α-AlF3 (11-20), reaction Al* + 3 F* + Hacac(g) → Al vacancy + AlF2(acac)(g) + HF(g) at a top Al atom (originally bonded to 5 F), A = 1.39 nm² per surface cell by HSE06-D3(BJ)//r²SCAN+rVV10 (remark: r2SCAN+rVV10 missed its lab check on which materials etch) -> overall ΔE per removed atom 2.72 eV
fluorinated alpha-Al2O3(0001), 15.3 F/nm², reaction Al* + 3 F* + 2 NH3(g) → Al vacancy + AlF3(NH3)2(g) at a top Al atom (originally bonded to 3 O and 3 F), A = 1.37 nm² per surface cell by HSE06-D3(BJ)//r²SCAN+rVV10 (remark: not checked against measurements) -> overall ΔE per removed atom 1.89 eV
fluorinated wurtzite ZnO(10-10), with 11.9 F per nm², reaction Zn* + 2 F* + 2 SiBr4(g) → Zn vacancy + ZnBr2(g) + 2 SiFBr3(g) at a top Zn atom (originally bonded to 4 F and 1 O), 1.34 nm² cell by HSE06-D3(BJ)//r²SCAN+rVV10 (remark: r2SCAN+rVV10 missed its lab check on which materials etch; the surface is metastable, as it has a lower form) -> overall ΔE per removed atom -0.04 eV
fluorinated β-Ga2O3 (010) surface with an F coverage of 11.6 nm⁻², reaction Ga* + 3 F* + 3 H(Me2amd)(g) → Ga vacancy + Ga(Me2amd)3(g) + 3 HF(g) (Me2amd = N,N'-dimethylacetamidinate) at a top Ga atom (originally bonded to 3 F and 2 O), A = 1.37 nm² per surface cell by ωB97M-V//r²SCAN+rVV10 (remark: r2SCAN+rVV10 missed its lab check on which materials etch; the surface is metastable, as it has a lower form) -> overall ΔE per removed atom 5.01 eV
GaF3(01-12) (6-fold coordinated site), reaction Ga* + 3 F* + Al(CH3)3(g) → Ga vacancy + GaF2(CH3)(g) + AlF(CH3)2(g) at a top Ga atom (originally bonded to 6 F), A = 2.01 nm² per surface cell by ωB97M-V//r²SCAN+rVV10 (remark: r2SCAN+rVV10 missed its lab check on which materials etch) -> overall ΔE per removed atom 2.75 eV
CoCl2 surface with (10-14) orientation, reaction Co* + 2 Cl* + C2H6(g) → Co vacancy + CoCl(C2H5)(g) + HCl(g) at a top Co atom (originally bonded to 5 Cl), A = 1.49 nm² per surface cell by ωB97M-V//r²SCAN+rVV10 (remark: r2SCAN+rVV10 missed its lab check on which materials etch; another spin state is close in energy) -> overall ΔE per removed atom 5.13 eV
ScF3(100) at its sixfold site, reaction Sc* + 3 F* + 3 Sn(acac)2(g) → Sc vacancy + Sc(acac)3(g) + 3 SnF(acac)(g) at a top Sc atom (originally bonded to 6 F), 1.62 nm² cell by r²SCAN+rVV10 (remark: this method missed its lab check on which materials etch; includes a rearrangement of the surface; the vacancy's form may be peculiar to r2SCAN+rVV10) -> overall ΔE per removed atom 2.61 eV
HfF4 (amorphous), reaction Hf* + 4 F* + SiH4(g) → Hf vacancy + HfHF3(g) + SiH3F(g) at a top Hf atom (originally bonded to 6 F), A = 1.39 nm² per surface cell by rev-vdW-DF2//r²SCAN+rVV10 (remark: r2SCAN+rVV10 missed its lab check on which materials etch; one site of one small amorphous model) -> overall ΔE per removed atom 3.21 eV
fluorinated monoclinic ZrO2(-111), with 18.0 F per nm², reaction Zr* + 4 F* + 4 HNMe2(g) → Zr vacancy + Zr(NMe2)4(g) + 4 HF(g) at a top Zr atom (originally bonded to already come out onto the surface, 6.4 Å from its site, and has 6 F), in a rebuilt form of the surface, 1.33 nm² cell by HSE06-D3(BJ)//r²SCAN+rVV10 (remark: r2SCAN+rVV10 missed its lab check on which materials etch; the surface has many rebuilt forms, and lower ones may exist; the surface is metastable, as it has a lower form) -> overall ΔE per removed atom 7.09 eV
HfF4(100) surface with one added formula unit of HfF4, reaction Hf* + 4 F* + 3 Hhfac(g) → HfF(hfac)3(g) + 3 HF(g) at the added Hf atom (originally bonded to 6 F), A = 1.52 nm² per surface cell by RPBE//r²SCAN+rVV10 (remark: r2SCAN+rVV10 missed its lab check on which materials etch) -> overall ΔE per removed atom 0.70 eV
ZrF4 bulk phase (C2/c), etch reaction ZrF4(s) + CH3CN(g) → ZrF4(CH3CN)(g) by HSE06-D3(BJ)//r²SCAN+rVV10 (remark: only r2SCAN+rVV10 has a lab check's verdict) -> overall ΔE per removed atom 1.53 eV
MgCl2 surface with (10-14) orientation, reaction Mg* + 2 Cl* + 2 CH4(g) → Mg vacancy + Mg(CH3)2(g) + 2 HCl(g) at a top Mg atom (originally bonded to 5 Cl), A = 1.56 nm² per surface cell by RPBE//r²SCAN+rVV10 (remark: r2SCAN+rVV10 missed its lab check on which materials etch) -> overall ΔE per removed atom 6.37 eV
NiCl2(10-14), reaction Ni* + 2 Cl* + CH3CN(g) → Ni vacancy + NiCl2(CH3CN)(g) at a top Ni atom (originally bonded to 5 Cl), 1.44 nm² cell by rev-vdW-DF2//r²SCAN+rVV10 (remark: not checked against measurements) -> overall ΔE per removed atom 1.95 eV
amorphous HfO2 with 6.7 F/nm², reaction Hf* + 4 F* + 2 SiI4(g) → Hf vacancy + HfF2I2(g) + 2 SiFI3(g) at a top Hf atom (originally bonded to 5 F and 1 O), A = 1.19 nm² per surface cell by HSE06-D3(BJ)//r²SCAN+rVV10 (remark: r2SCAN+rVV10 missed its lab check on which materials etch; one patch of a glass that a learned potential made; the surface is metastable, as it has a lower form) -> overall ΔE per removed atom 3.68 eV
LaF3 bulk phase (P-3c1), etch reaction LaF3(s) + Hdmae(g) → LaF2(dmae)(g) + HF(g) (dmae = 2-dimethylaminoethoxide) by HSE06-D3(BJ)//r²SCAN+rVV10 (remark: only r2SCAN+rVV10 has a lab check's verdict) -> overall ΔE per removed atom 4.43 eV
InF3 bulk phase (R-3c), etch reaction InF3(s) + 2 pyridine(g) → InF3(py)2(g) (py = pyridine) by ωB97M-V//r²SCAN+rVV10 (remark: only r2SCAN+rVV10 has a lab check's verdict) -> overall ΔE per removed atom 0.72 eV
CuCl2(001), reaction Cu* + 2 Cl* + PMe3(g) → Cu vacancy + CuCl2(PMe3)(g) at a top Cu atom (originally bonded to 4 Cl), 1.67 nm² cell by r²SCAN+rVV10 (remark: not checked against measurements; a lower magnetic state may exist) -> overall ΔE per removed atom 1.60 eV
SnF4 bulk phase (I4/mmm), etch reaction SnF4(s) + NH3(g) → SnF4(NH3)(g) by r²SCAN+rVV10 -> overall ΔE per removed atom 0.76 eV
bare bixbyite-type In2O3(111), reaction In* + 3 HCl(g) + 2 N2H4(g) → In vacancy holding 3 H + InCl3(N2H4)2(g) at a top In atom (originally bonded to 5 O), A = 1.78 nm² per surface cell by RPBE//r²SCAN+rVV10 (remark: not checked against measurements) -> overall ΔE per removed atom -3.10 eV